First-principles data

- amorphous In-Ga-Zn-O (In:Ga:Zn = 2:1:3), interstitial H (charge 0; as H on metal; nearest metals Zn at 1.7 Å, Zn at 1.8 Å, Zn at 2.1 Å, Zn at 3.5 Å and Ga at 3.5 Å): HSE06 on r2SCAN geometries (remark: not checked against measurements; a learned potential made the glass; the structure isn't a minimum in HSE06; this form is never the stable one in HSE06) standard deviation of the complete electron paramagnetic resonance line shape from hyperfine coupling to indium, gallium and hydrogen nuclei 10.9 mT, root-mean-square width of the entire electron spin resonance spectrum arising from indium, gallium and hydrogen hyperfine interactions (neglecting the nucleus that broadens it most) 4.2 mT, fractional spin participation ratio in a supercell of approximately 160 atoms 0.064
- a-InGaZnO4 (low density, 5.53 g/cc), O vacancy (charge +1; the missing O was bonded to 4 In; nearest metals In at 2.2 Å, In at 2.3 Å, In at 2.5 Å, In at 2.5 Å and Ga at 3.5 Å): r2SCAN meta-GGA (remark: not checked against measurements; a learned potential made the glass; this form is never the stable one in HSE06) standard deviation of the complete electron paramagnetic resonance line shape from hyperfine coupling to indium, gallium and hydrogen nuclei 244.4 mT, root-mean-square width of the entire electron spin resonance spectrum arising from indium, gallium and hydrogen hyperfine interactions (neglecting the nucleus that broadens it most) 156.6 mT, fractional spin participation ratio in a supercell of approximately 170 atoms 0.067
- amorphous In-Ga-Zn-O (In:Ga:Zn = 2:3:1), O vacancy (charge +1; the missing O was bonded to 1 In, 1 Ga and 1 Zn; nearest metals In at 1.9 Å, Zn at 2.3 Å, Ga at 2.6 Å, In at 3.0 Å and In at 3.2 Å): r2SCAN meta-GGA (remark: not checked against measurements; a learned potential made the glass; this form is never the stable one in HSE06) standard deviation of the complete electron paramagnetic resonance line shape from hyperfine coupling to indium, gallium and hydrogen nuclei 684.0 mT, root-mean-square width of the entire electron spin resonance spectrum arising from indium, gallium and hydrogen hyperfine interactions (neglecting the nucleus that broadens it most) 14.1 mT, fractional spin participation ratio in a supercell of approximately 170 atoms 0.024
- amorphous In-Ga-Zn-O (In:Ga:Zn = 1:1:2), interstitial H (charge 0; as H on metal; nearest metals Zn at 1.8 Å, Ga at 2.7 Å, Zn at 2.9 Å, In at 2.9 Å and In at 3.2 Å): LAK on r2SCAN geometries (remark: not checked against measurements; a learned potential made the glass; the structure isn't a minimum in HSE06; this form is never the stable one in HSE06) standard deviation of the complete electron paramagnetic resonance line shape from hyperfine coupling to indium, gallium and hydrogen nuclei 20.0 mT, root-mean-square width of the entire electron spin resonance spectrum arising from indium, gallium and hydrogen hyperfine interactions (neglecting the nucleus that broadens it most) 5.1 mT, fractional spin participation ratio in a supercell of approximately 160 atoms 0.030